| crystal | system | theory | remark | a_iso(¹¹⁹Sn) [MHz] | ¹¹⁹Sn dipolar hyperfine coupling T (A∥ = a_iso + 2T) [MHz] |
|---|---|---|---|---|---|
| tetragonal rutile SnO2 | Mg_Sn center, charge -1, spin 1/2, about Cs symmetry, nucleus: Sn with 6 O at 2.06 to 2.07 Å, 4.82 Å from the atom with the most spin, mean of 2 alike | HSE06 hybrid DFT | the isotropic part lacks core polarization | 13.1 | -0.69 |